Calculated properties

ordered W0.25Mo0.75S1.75Se0.25 in P3m1, No. 156, under uniaxial strain of -4.5% in the [1-100] direction, other dimensions fixed; PBE+D3(BJ); strain energy: 29.00 meV atom⁻¹; uniaxial stress σ (positive in tension): -12.07 GPa
rocksalt GdN, (001)-plane biaxial strain: -4.5%, cell clamped out of plane; PET-OMat-S (machine-learned potential); strain energy: 81.90 meV atom⁻¹; average in-plane normal stress (+ tensile, − compressive): -21.39 GPa
ordered Si2.5Ge0.5N4 in Pm, No. 6, biaxially strained by +1% in the (001) plane; PET-OMat-S (machine-learned potential); strain energy: 2.906 meV atom⁻¹; average in-plane normal stress (+ tensile, − compressive): 4.171 GPa
TaW2 in Fmmm, +0.75% biaxial strain in the (001) plane; SevenNet-0 (machine-learned potential); strain energy: 1.633 meV atom⁻¹; average in-plane normal stress (+ tensile, − compressive): 2.051 GPa
ordered Sn0.125Si0.875 in P-43m, No. 215, biaxially strained by +0.5% in the (001) plane; AM05; strain energy: 0.471 meV atom⁻¹; average in-plane normal stress (+ tensile, − compressive): 0.723 GPa
In2TeS in Fmmm, +3.6% shear strain between [100] and [010]; MACE-MPA-0 (machine-learned potential); strain energy: 0.299 meV atom⁻¹; shearing stress: 0.131 GPa
cubic AlAs, -1.2% [001] uniaxial strain; CHGNet 0.3.0 (machine-learned potential); strain energy: 0.025 meV atom⁻¹; uniaxial stress σ (positive in tension): -0.141 GPa
Mg4MnO5 in I4/mmm, No. 139, (001)-plane biaxial strain: +2%, cell clamped out of plane; rigid-ion Morse (force field); strain energy: 8.418 meV atom⁻¹; average in-plane normal stress (+ tensile, − compressive): 6.476 GPa
33R-SiC, -0.8% [0001] uniaxial strain; PET-OMAD-S+D3(BJ) (machine-learned potential); strain energy: 1.060 meV atom⁻¹; uniaxial stress σ (positive in tension): -4.246 GPa
ordered Ge0.75Si0.25 in P3m1, No. 156, biaxially strained by -0.75% in the (0001) plane; GFN1-xTB (tight binding); strain energy: 1.314 meV atom⁻¹; average in-plane normal stress (+ tensile, − compressive): -1.196 GPa
ordered Mg0.5Zn0.5Te in P3m1, No. 156, biaxially strained by +4.5% in the (11-20) plane; CHGNet 0.3.0 (machine-learned potential); strain energy: 16.48 meV atom⁻¹; average in-plane normal stress (+ tensile, − compressive): 1.922 GPa
pre-perovskite PbTiO3 in I4/m, No. 87, under uniaxial strain of +2% in the [001] direction, other dimensions fixed; PET-MAD-S 1.6 (machine-learned potential); strain energy: 3.520 meV atom⁻¹; uniaxial stress σ (positive in tension): 3.739 GPa
SnGeSi in Imm2, No. 44, biaxially strained by -0.8% in the (100) plane; GFN1-xTB (tight binding); strain energy: 1.175 meV atom⁻¹; average in-plane normal stress (+ tensile, − compressive): -0.857 GPa
Li2MnCoAs2 in P-4m2, No. 115, +1.6% [100] uniaxial strain; MACE-MPA-0 (machine-learned potential); strain energy: 1.094 meV atom⁻¹; uniaxial stress σ (positive in tension): 1.482 GPa
VFe2Sn in I4/mmm, +0.5% biaxial strain in the (100) plane; SevenNet-l3i5 (machine-learned potential) (remark: doubtful); strain energy: 0.216 meV atom⁻¹; average in-plane normal stress (+ tensile, − compressive): 0.520 GPa
AsRuO3 in R3m, No. 160, biaxially strained by -0.8% in the (0001) plane; PET-MAD-S 1.6 (machine-learned potential); strain energy: 1.021 meV atom⁻¹; average in-plane normal stress (+ tensile, − compressive): -1.513 GPa
RuCo in P3m1, +1.6% uniaxial strain along [0001]; MACE-MPA-0 (machine-learned potential); strain energy: 3.742 meV atom⁻¹; uniaxial stress σ (positive in tension): 5.893 GPa
CdSeO3 in Pnma, No. 62, shear strain of +3.38% between the [010] and [100] directions; DFT-PBE; strain energy: 0.865 meV atom⁻¹; shearing stress: 0.568 GPa
ordered Sn0.25Si0.25Ge0.5 in P-4m2, No. 115, biaxially strained by +1% in the (001) plane; RPBE; strain energy: 1.624 meV atom⁻¹; average in-plane normal stress (+ tensile, − compressive): 0.966 GPa
ordered Mg0.5Zn0.5O in P3m1, No. 156, biaxially strained by +3.6% in the (0001) plane; MACE-MPA-0+D3(BJ) (machine-learned potential); strain energy: 17.32 meV atom⁻¹; average in-plane normal stress (+ tensile, − compressive): 5.966 GPa
PdSn4 in Ccce, No. 68, -0.5% [001] uniaxial strain; SevenNet-l3i5 (machine-learned potential); strain energy: 0.065 meV atom⁻¹; uniaxial stress σ (positive in tension): -0.174 GPa
β-quartz SiO2, under uniaxial strain of -2.25% in the [0001] direction, other dimensions fixed; DFT (LDA); strain energy: 4.010 meV atom⁻¹; uniaxial stress σ (positive in tension): -4.269 GPa
ordered In0.5Ga0.5P in P3m1, No. 156, (0001)-plane biaxial strain: +2.4%, cell clamped out of plane; GFN1-xTB (tight binding); strain energy: 13.40 meV atom⁻¹; average in-plane normal stress (+ tensile, − compressive): 3.516 GPa
HfSn3O8 in C222, No. 21, biaxially strained by -0.75% in the (001) plane; SevenNet-0+D3(BJ) (machine-learned potential); strain energy: 0.748 meV atom⁻¹; average in-plane normal stress (+ tensile, − compressive): -1.146 GPa
NiSe2 in Pa-3, No. 205, biaxially strained by -1.5% in the (111) plane; PET-OMat-S (machine-learned potential); strain energy: 3.181 meV atom⁻¹; average in-plane normal stress (+ tensile, − compressive): -1.976 GPa
kieserite-type MgH2SeO5, +3% [010] uniaxial strain; PET-OMat-S (machine-learned potential); strain energy: 1.857 meV atom⁻¹; uniaxial stress σ (positive in tension): 1.746 GPa
Li2Sn2O5 in Ccc2, +1.5% uniaxial strain along [010]; rigid-ion Morse (force field); strain energy: 0.508 meV atom⁻¹; uniaxial stress σ (positive in tension): 0.706 GPa
Sc5Al2N7 in R-3m, No. 166, +4.5% [11-20] uniaxial strain; PET-OMAD-S+D3(BJ) (machine-learned potential); strain energy: 23.34 meV atom⁻¹; uniaxial stress σ (positive in tension): 15.97 GPa
BiAlO3 in R3m, -2.4% biaxial strain in the (0001) plane; DFT-PBEsol; strain energy: 16.66 meV atom⁻¹; average in-plane normal stress (+ tensile, − compressive): -10.33 GPa
ordered TaWSe3.5Te0.5 in P1, No. 1, under uniaxial strain of +2.4% in the [001] direction, other dimensions fixed; r2SCAN+D3(BJ); strain energy: 4.172 meV atom⁻¹; uniaxial stress σ (positive in tension): 3.124 GPa
In2S3 in R-3c, No. 167, (0001)-plane biaxial strain: +2.4%, cell clamped out of plane; DFT-PBE; strain energy: 13.34 meV atom⁻¹; average in-plane normal stress (+ tensile, − compressive): 3.690 GPa
AgInBi2 in Immm, +1% biaxial strain in the (001) plane; DFT-PBE (remark: doubtful); strain energy: 0.837 meV atom⁻¹